First-principles data

With HISS + transition-state theory with a kT/h prefactor, we obtain for an O vacancy near the interface of SiO₂ on the polar faces of 4H-SiC (0.4 Å into the amorphous SiO2 from interface 2, the C face, (000-1), of 4H-SiC against SiO2, total charge 0, reaction: Si-C + H2O → Si-OH + H-C) (remark: one path at one site in one model; not checked against measurements) a decadic logarithm of the forward rate constant in 1/s, corrected for zero-point energy, at 125 °C of 10.5, a decadic logarithm of the forward rate constant in 1/s, corrected for zero-point energy, at 400 °C of 11.7, a common logarithm of the zero-point-corrected back-reaction rate in s⁻¹ at 125 °C of -27.7 and a common logarithm of the zero-point-corrected back-reaction rate in s⁻¹ at 400 °C of -10.9.

Calculations on a Si dangling bond (backed by two O and one Si) near the interface of SiO2 on Si(001) (model 2) (0.9 Å into the amorphous SiO2 from interface 1, total charge 0, reaction: Si-H → bare Si + H on a nearby anion) with RPBE + transition-state theory with a kT/h prefactor (remark: one path at one site in one model; a route with other bond changes is lower; the same calculation in HSE06 missed its lab check) yield a decadic logarithm of the forward rate constant in 1/s, corrected for zero-point energy, at 125 °C of -27.5, a decadic logarithm of the forward rate constant in 1/s, corrected for zero-point energy, at 400 °C of -10.8, a common logarithm of the zero-point-corrected back-reaction rate in s⁻¹ at 125 °C of 2.8 and a common logarithm of the zero-point-corrected back-reaction rate in s⁻¹ at 400 °C of 7.2.